DFT-HSE06 predicts that neutral interstitial indium in rhombohedral MgCdIn4O8 (R3m) (28-atom cell, from the pure elements) (remark: doubtful: it includes the strain energy of another functional's geometry) has a formation energy of 4.79 eV.
DFT-HSE06 predicts that a neutral nickel-on-silver antisite defect in monoclinic NiAgS4 (P2/c) (24-atom cell, from the pure elements) (remark: doubtful: it includes the strain energy of another functional's geometry) has a formation energy of -0.59 eV.
MACE-MPA-0 (machine-learned potential) gives a neutral scandium vacancy defect (site 4 of 5) in monoclinic YSc5InN7 (Cm) (28-atom cell, from the pure elements) a formation energy of 7.83 eV.
PET-OMAD-S (machine-learned potential) gives a neutral Zn-on-Te antisite (site 1 of 2) in Zn4S2SeTe (P3m1) (48-atom cell, from the pure elements) a formation energy of 2.42 eV.
DFT-r2SCAN predicts that a neutral aluminum-on-gold antisite defect in orthorhombic Sr2Au2Al (Fdd2) (30-atom cell, from the pure elements) has a formation energy of 1.20 eV.
MACE-MPA-0 (machine-learned potential) gives a neutral Pd vacancy (site 1 of 7) in Pt3Pd13 (Amm2) (32-atom cell, Pd-rich) a formation energy of 1.33 eV.
r2SCAN+SOC predicts that a neutral Te-on-Ge antisite (site 1 of 3) in SnGeTe2 (C2) (36-atom cell, from the pure elements) (remark: doubtful: it includes the strain energy of another functional's geometry) has a formation energy of 0.68 eV.
DFT-PBEsol gives a neutral Ni-on-Ru antisite in Ru2Ir9Ni (P4/mmm) (48-atom cell, from the pure elements) a formation energy of 0.43 eV.
DFT-r2SCAN gives a neutral O vacancy (site 2 of 2) in Cd2HfSnO6 (R3) (30-atom cell, from the pure elements) (remark: doubtful: a label or description may not fit the structure that was computed) a formation energy of 4.26 eV.
r2SCAN+D3(BJ) gives a neutral Sb vacancy in Ga4PAs2Sb (Amm2) (32-atom cell, from the pure elements) a formation energy of 2.40 eV.
DFT-HSE06 predicts that a neutral magnesium-on-beryllium antisite defect in tetragonal MgBeSi2As4 (I-4) (64-atom cell, from the pure elements) (remark: doubtful: it includes the strain energy of another functional's geometry) has a formation energy of -0.52 eV.
optB88-vdW gives a neutral tantalum-on-scandium antisite defect in monoclinic scandium tantalate (P2/m) (24-atom cell, from the pure elements) (remark: doubtful: it includes the strain energy of another functional's geometry) a formation energy of 4.36 eV.